{"compound": "MgHgZn2Te4", "space_group": "P3m1", "system": "(11-20) surface, 4.4 Å film", "method": "HSE06 hybrid DFT", "VBM depth below vacuum [eV]": 6.09}
{"compound": "Sb2SeTe2", "space_group": "No. 12", "system": "2D sheet, 2-layer-thick film", "method": "HSE06 hybrid DFT", "VBM depth below vacuum [eV]": 5.06}
{"compound": "InAl3P2As2 (11-20)", "space_group": "No. 160", "system": "slab thickness = 8.0 Å", "method": "HSE06 hybrid DFT", "VBM depth below vacuum [eV]": 5.92}
{"compound": "MgZn2S2Se (100)", "space_group": "No. 44", "system": "slab thickness = 9.7 Å", "method": "rev-vdW-DF2", "VBM depth below vacuum [eV]": 6.05}
{"compound": "La3NPBi", "space_group": "P21/m", "system": "(010) surface, 4.3 Å film", "method": "HSE06 hybrid DFT", "VBM depth below vacuum [eV]": 3.24}
{"compound": "BeZnS2", "space_group": "Pmn21", "system": "(010) surface, 14.5 Å film", "method": "DFT-LDA", "VBM depth below vacuum [eV]": 6.24}
{"compound": "Na2PtS2", "space_group": "Immm", "system": "(010) surface, 9.9 Å film", "method": "HSE06 hybrid DFT", "VBM depth below vacuum [eV]": 5.35}
{"compound": "BaSO4 (barium sulfate)", "space_group": "No. 62", "system": "(100) surface, slab thickness = 13.3 Å", "method": "DFT (PBEsol)", "VBM depth below vacuum [eV]": 5.17}
{"compound": "Hf5S6Se4", "space_group": "C2/m", "system": "sheet, 2 layers", "method": "rVV10", "VBM depth below vacuum [eV]": 6.03}
{"compound": "InI2", "system": "(001) film, about 11 Å thick, with Br for the outermost I", "method": "DFT-LDA", "VBM depth below vacuum [eV]": 6.06}
{"compound": "ScAlN2", "space_group": "P4/nmm", "system": "(001) surface, 8.4 Å film", "method": "DFT (PBEsol)", "VBM depth below vacuum [eV]": 3.14}
{"compound": "CdZn2S3 (010)", "space_group": "No. 9", "system": "slab thickness = 17.6 Å", "method": "SOGGA", "VBM depth below vacuum [eV]": 5.86}
{"compound": "CdSiN2 (010)", "space_group": "No. 33", "system": "slab thickness = 13.3 Å", "method": "r2SCAN meta-GGA", "VBM depth below vacuum [eV]": 5.72}
{"compound": "Cs2PtF6 (cesium hexafluoroplatinate(IV))", "space_group": "No. 164", "system": "(11-20) surface, slab thickness = 9.3 Å", "method": "DFT (PBEsol)", "VBM depth below vacuum [eV]": 6.03}
{"compound": "K2IrCl2Br4 (001)", "space_group": "No. 12", "system": "slab thickness = 17.5 Å", "method": "HSE06 hybrid DFT", "VBM depth below vacuum [eV]": 6.56}
{"compound": "La2ZnCrO6 (11-20)", "space_group": "No. 148", "system": "slab thickness = 5.5 Å", "method": "DFT (PBEsol)", "VBM depth below vacuum [eV]": 3.97}
{"compound": "Li2O (lithium oxide)", "space_group": "No. 136", "system": "(001) surface, slab thickness = 4.6 Å", "method": "DFT (PBEsol)", "VBM depth below vacuum [eV]": 4.68}
{"compound": "CaHfO3 (calcium hafnate)", "space_group": "No. 148", "system": "(11-20) surface, slab thickness = 11.0 Å", "method": "HSE06 hybrid DFT", "VBM depth below vacuum [eV]": 7.04}
{"compound": "InAlS2Se", "space_group": "Cmc21", "system": "sheet, 2 layers", "method": "r2SCAN+D3(BJ)", "VBM depth below vacuum [eV]": 6.86}
{"compound": "In2S2Se", "system": "sheet", "method": "PBEsol+D3(BJ)", "VBM depth below vacuum [eV]": 6.53}
{"compound": "CoPSe (cobalt phosphoselenide)", "space_group": "No. 61", "system": "(001) surface, slab thickness = 11.1 Å", "method": "r2SCAN+rVV10", "VBM depth below vacuum [eV]": 5.11}
{"compound": "Pb2TaRuO6 (11-20)", "space_group": "No. 148", "system": "slab thickness = 11.3 Å", "method": "r2SCAN meta-GGA", "VBM depth below vacuum [eV]": 4.64}
{"compound": "AlSiO3", "system": "(10-10)-cut slab, approximately 8 Å thick, indexed in the ordered unit cell, with S on the outermost O sites", "method": "r2SCAN meta-GGA", "VBM depth below vacuum [eV]": 5.96}
{"compound": "Ca2MgO3 (001)", "space_group": "No. 71", "system": "slab thickness = 9.8 Å", "method": "MS-PBEl", "VBM depth below vacuum [eV]": 3.21}